DFT results

| formula | space group | functional | result | lab value |
|---|---|---|---|---|
| PtBe | No. 198 | DFT-PBE | mass per unit volume 14.12 g/cm³; energy above the lowest-energy combination of other phases 107 meV/atom; cohesive energy of the solid 5.26 eV per atom; DOS at the Fermi level 0.31 per eV per atom | - |
| Sr2CdBr6 | No. 166 | HSE06+D3 | total magnetic moment per atom 0.00 μ_B/atom | - |
| CsMnCrS2 | No. 66 | DFT-r2SCAN | formation enthalpy -1.11 eV per atom | - |
| Sr4MnBi3O | No. 129 | DFT-r2SCAN | total magnetic moment per atom 0.00 μ_B/atom | - |
| K2UTcO6 | No. 225 | DFT-r2SCAN | saturation magnetic polarisation Js 0.00 T; lowest energy among non-FM spin configurations, referenced to FM -47.4 meV per magnetic atom | - |
| SrVH2O | No. 140 | DFT-r2SCAN | total magnetic moment per atom 0.00 μ_B/atom | - |
| niobium tin carbide MAX phase | - | r²SCAN+rVV10 | mean atomic volume 15.8 Å^3/atom | - |
| In2O3 | Pnma | DFT-r2SCAN | total magnetic moment per atom 0.00 μ_B/atom | - |
| bixbyite-type ferric oxide | - | r²SCAN+U | formation enthalpy -1.66 eV per atom | Fe2O3 (hematite, R-3c): formation enthalpy = -196.5 kcal/mol (298 K) |
| RuBe2 | No. 194 | DFT-r2SCAN | mean atomic volume 9.5 Å^3/atom | - |
| Pb2TiTeO6 | No. 99 | r²SCANh | calculated VBM–CBM gap 3.55 eV | - |
| As3S6I | No. 2 | r²SCAN+D4 | mean atomic volume 29.1 Å^3/atom | - |
| BiThTiTaO8 | No. 82 | DFT-HSE06 | formation enthalpy -2.88 eV per atom | - |
| LiCo(PO4)F | No. 2 | DFT-r2SCAN | formation enthalpy -2.19 eV per atom | - |
| BaMoO2 | No. 123 | r²SCAN+U | mass per unit volume 6.60 g/cm³; energy above the lowest-energy combination of other phases 179 meV/atom | - |
| BaV2O5F | No. 1 | r²SCAN+U | formation enthalpy -2.86 eV per atom | - |